{"compound": "NiRhTi4", "space_group": "P4/mmm, tetragonal", "method": "SevenNet-0 (machine-learned potential)", "elastic constant C44 [GPa]": 39.18, "Poisson's ratio (Hill average)": 0.397, "longitudinal speed of sound in a polycrystal [km/s]": 5.870, "transverse speed of sound in a polycrystal [km/s]": 2.428, "elastic Debye temperature [K]": 331.2}
{"compound": "CuPtW6", "space_group": "P4/mmm, tetragonal", "method": "EAM (force field)", "elastic constant C44 [GPa]": 77.62, "Poisson's ratio (Hill average)": 0.398, "longitudinal speed of sound in a polycrystal [km/s]": 3.367, "transverse speed of sound in a polycrystal [km/s]": 1.387, "elastic Debye temperature [K]": 182.9}
{"compound": "Mn2Pb", "space_group": "P-62m, hexagonal", "method": "MACE-MPA-0 (machine-learned potential)", "elastic constant C44 [GPa]": 23.36, "Poisson's ratio (Hill average)": 0.379, "longitudinal speed of sound in a polycrystal [km/s]": 2.979, "transverse speed of sound in a polycrystal [km/s]": 1.315, "elastic Debye temperature [K]": 167.9}
{"compound": "Cu2GeMgSe4", "space_group": "I-4, tetragonal", "method": "PET-OMAD-S (machine-learned potential)", "elastic constant C44 [GPa]": 31.54, "Poisson's ratio (Hill average)": 0.335, "longitudinal speed of sound in a polycrystal [km/s]": 4.277, "transverse speed of sound in a polycrystal [km/s]": 2.129, "elastic Debye temperature [K]": 252.9}
{"compound": "CrMn3Si4Y2", "space_group": "P-4m2, tetragonal", "method": "SevenNet-l3i5 (machine-learned potential)", "elastic constant C44 [GPa]": 56.27, "Poisson's ratio (Hill average)": 0.300, "longitudinal speed of sound in a polycrystal [km/s]": 6.108, "transverse speed of sound in a polycrystal [km/s]": 3.265, "elastic Debye temperature [K]": 431.6}
{"compound": "FeLiSe2", "space_group": "I-42d, tetragonal", "method": "MACE-MPA-0 (machine-learned potential)", "remark": "not the ground state", "elastic constant C44 [GPa]": 11.60, "Poisson's ratio (Hill average)": 0.375, "longitudinal speed of sound in a polycrystal [km/s]": 3.123, "transverse speed of sound in a polycrystal [km/s]": 1.395, "elastic Debye temperature [K]": 165.0}
{"compound": "C3Sb2Ta5", "space_group": "R-3m, rhombohedral", "method": "PET-OMat-S (machine-learned potential)", "elastic constant C44 [GPa]": 84.97, "Poisson's ratio (Hill average)": 0.322, "longitudinal speed of sound in a polycrystal [km/s]": 4.766, "transverse speed of sound in a polycrystal [km/s]": 2.440, "elastic Debye temperature [K]": 330.7}
{"compound": "Gd2InZn2", "space_group": "P4/mbm, tetragonal", "method": "MACE-MPA-0 (machine-learned potential)", "elastic constant C44 [GPa]": 39.41, "Poisson's ratio (Hill average)": 0.284, "longitudinal speed of sound in a polycrystal [km/s]": 3.527, "transverse speed of sound in a polycrystal [km/s]": 1.937, "elastic Debye temperature [K]": 223.9}